Calculated properties

Within HSE06, MnRu2PdCo2 [P4mm, tetragonal] (remark: not the ground state) is found to have a theoretical energy band gap of 0.00 eV.
Mg8TiSi3S16 [Pm, monoclinic] was studied in GW (G0W0@r2SCAN), where its theoretical energy band gap equals 4.05 eV.